Simulation summary

r2SCAN run on amorphous InGaZnO₄ quenched at 3 K/ps, O atom (bonded to 3 In and 1 Ga; 3.09 Å from the defect) at an O vacancy (charge +2; the missing O was bonded to 1 In and 2 Ga; nearest metals Ga at 2.4 Å, Zn at 2.7 Å, Ga at 2.7 Å, In at 2.8 Å and Zn at 2.8 Å) (remark: such values missed their lab check; a learned potential made the glass) finished: C_Q(¹⁷O) = -3.61 MHz, quadrupolar asymmetry parameter ηQ = 0.86
HSE06 on r2SCAN geometries run on non-crystalline In-Ga oxide of metal composition In:Ga = 1:1, O atom (bonded to 2 In and 1 Ga at 1.95 to 2.07 Å), defect-free, quenched sample 1 (remark: such values missed their lab check; a learned potential made the glass) finished: C_Q(¹⁷O) = 5.88 MHz
HSE06 on r2SCAN geometries run on amorphous mixed oxide of indium, gallium and zinc in the atomic proportions 1:3:2, O atom (bonded to 1 In, 1 Ga and 2 Zn; 2.96 Å from the defect) at an O vacancy holding one H (charge +1; as H on metal; the missing O was bonded to 1 Ga and 3 Zn; nearest metals Ga at 1.7 Å, Zn at 2.1 Å, Zn at 2.1 Å, Zn at 2.3 Å and Ga at 3.0 Å) (remark: such values missed their lab check; a learned potential made the glass) finished: C_Q(¹⁷O) = -3.18 MHz
r2SCAN with semicore states run on amorphous mixed oxide of indium, gallium and zinc in the atomic proportions 4:1:1, O atom (bonded to 2 In, 1 Ga and 1 Zn at 1.92 to 2.53 Å), defect-free, quenched sample 4 (remark: such values missed their lab check; a learned potential made the glass) finished: C_Q(¹⁷O) = 2.94 MHz
r2SCAN run on non-crystalline Ga-Zn oxide of metal composition Ga:Zn = 1:2, O atom (bonded to 1 Ga and 3 Zn; 2.99 Å from the defect) at interstitial H (charge -1; as a hydroxyl; nearest metals Zn at 2.4 Å, Ga at 2.5 Å, Zn at 2.5 Å, Zn at 2.5 Å and Ga at 3.0 Å) (remark: such values missed their lab check; a learned potential made the glass; metals trap two of the electrons, and in HSE06 such forms are almost never as stable as charge +1) finished: C_Q(¹⁷O) = -3.34 MHz, quadrupolar asymmetry parameter ηQ = 0.78
LAK on r2SCAN geometries run on amorphous In-Ga-Zn oxide (In:Ga:Zn = 4:2:3), O atom (bonded to 2 In, 1 Ga and 1 Zn; 2.47 Å from the defect) at an O vacancy holding one H (charge +1; as H on metal; the missing O was bonded to 2 In and 2 Zn; nearest metals Zn at 1.8 Å, Zn at 1.9 Å, In at 2.0 Å, In at 2.6 Å and In at 3.7 Å) (remark: such values missed their lab check; a learned potential made the glass) finished: C_Q(¹⁷O) = -1.88 MHz
r2SCAN run on amorphous mixed oxide of indium, gallium and zinc in the atomic proportions 1:1:4, O atom (bonded to 2 Ga and 1 Zn; 2.90 Å from the defect) at an O vacancy holding two H (charge +2; as one H on metal and a hydroxyl; the missing O was bonded to 2 Ga and 1 Zn; nearest metals Ga at 1.8 Å, Zn at 1.9 Å, Ga at 2.0 Å, Ga at 3.2 Å and Ga at 3.4 Å) (remark: such values missed their lab check; a learned potential made the glass) finished: C_Q(¹⁷O) = 4.79 MHz, quadrupolar asymmetry parameter ηQ = 0.64
HSE06 on r2SCAN geometries run on non-crystalline Ga-Zn oxide of metal composition Ga:Zn = 2:1, O atom (bonded to 3 Ga at 1.83 to 1.98 Å) (the lower in coupling of 2 such), defect-free, quenched sample 2 (remark: such values missed their lab check; a learned potential made the glass) finished: C_Q(¹⁷O) = 4.65 MHz
HSE06 on r2SCAN geometries run on amorphous mixed oxide of indium, gallium and zinc in the atomic proportions 1:3:6, O atom (bonded to 1 Ga and 2 Zn; 3.47 Å from the defect) at an O vacancy holding one H (charge -1; as H on metal; the missing O was bonded to 2 Ga and 2 Zn; nearest metals Ga at 1.3 Å, Zn at 1.8 Å, Zn at 2.0 Å, Zn at 3.1 Å and Ga at 3.6 Å) (remark: such values missed their lab check; a learned potential made the glass; metals trap two of the electrons, and in HSE06 such forms are almost never as stable as charge +1; includes a lasting rearrangement of the glass; the sign means little, as η is near 1) finished: C_Q(¹⁷O) = 4.03 MHz
HSE06 on r2SCAN geometries run on Ga₂O₃ (amorphous), O atom (bonded to 3 Ga; to 4 Ga without the defect; 3.83 Å from the defect) at an O vacancy holding one H (charge +1; as H on metal; the missing O was bonded to 3 Ga; nearest metals Ga at 1.7 Å, Ga at 1.9 Å, Ga at 2.1 Å, Ga at 3.3 Å and Ga at 3.4 Å) (remark: such values missed their lab check; a learned potential made the glass) finished: C_Q(¹⁷O) = 3.52 MHz
HSE06 on r2SCAN geometries run on non-crystalline In-Zn oxide of metal composition In:Zn = 5:1, O atom (bonded to 4 In; 2.92 Å from the defect) at an O vacancy holding two H (charge 0; as two H on metals; the missing O was bonded to 3 In; nearest metals In at 2.0 Å, In at 2.1 Å, In at 2.3 Å, In at 2.8 Å and In at 3.3 Å) (remark: such values missed their lab check; a learned potential made the glass; the sign means little, as η is near 1) finished: C_Q(¹⁷O) = 1.36 MHz
HSE06 on r2SCAN geometries run on amorphous mixed oxide of indium, gallium and zinc in the atomic proportions 2:1:1, O atom (of a hydroxyl; neighbours Zn at 2.01 Å (which has 4 O), In at 2.22 Å (6 O), In at 2.37 Å (7 O); H at 0.967 Å; 0.97 Å from the defect) at interstitial H (charge +1; as a hydroxyl; nearest metals Zn at 2.3 Å, In at 2.6 Å, In at 2.7 Å, In at 2.9 Å and In at 2.9 Å) (remark: such values missed their lab check; a learned potential made the glass) finished: C_Q(¹⁷O) = -6.90 MHz, quadrupolar asymmetry parameter ηQ = 0.39
LAK on r2SCAN geometries run on amorphous In-Ga-Zn oxide (In:Ga:Zn = 3:1:2), O atom (bonded to 2 Ga and 2 Zn; 3.07 Å from the defect) at an O vacancy (charge 0; the missing O was bonded to 2 In and 1 Ga; nearest metals In at 1.7 Å, In at 2.3 Å, Ga at 2.4 Å, Ga at 3.1 Å and Zn at 3.5 Å) (remark: such values missed their lab check; a learned potential made the glass; it may ionize in a larger cell) finished: C_Q(¹⁷O) = -3.00 MHz
r2SCAN run on amorphous In-Ga-Zn oxide (In:Ga:Zn = 5:1:3), O atom (bonded to 1 In, 1 Ga and 2 Zn; to 1 Ga and 2 Zn without the defect; 2.37 Å from the defect) at an O vacancy holding two H (charge 0; as two H on metals; the missing O was bonded to 3 In and 1 Ga; nearest metals Ga at 1.9 Å, In at 2.3 Å, In at 2.3 Å, In at 2.4 Å and In at 3.5 Å) (remark: such values missed their lab check; a learned potential made the glass) finished: C_Q(¹⁷O) = -3.02 MHz, quadrupolar asymmetry parameter ηQ = 0.42
HSE06 on r2SCAN geometries run on non-crystalline In-Ga oxide of metal composition In:Ga = 1:2, O atom (bonded to 1 In and 2 Ga; 2.87 Å from the defect) at an O vacancy holding two H (charge +2; as one H on metal and a hydroxyl; the missing O was bonded to 4 Ga; nearest metals Ga at 1.8 Å, Ga at 2.0 Å, Ga at 2.2 Å, Ga at 2.2 Å and Ga at 3.3 Å) (remark: such values missed their lab check; a learned potential made the glass) finished: C_Q(¹⁷O) = 5.15 MHz
LAK on r2SCAN geometries run on amorphous In-Ga-Zn oxide (In:Ga:Zn = 3:1:1), O atom (bonded to 3 In and 1 Zn at 2.05 to 2.15 Å), defect-free, quenched sample 1 (remark: such values missed their lab check; a learned potential made the glass) finished: C_Q(¹⁷O) = 3.45 MHz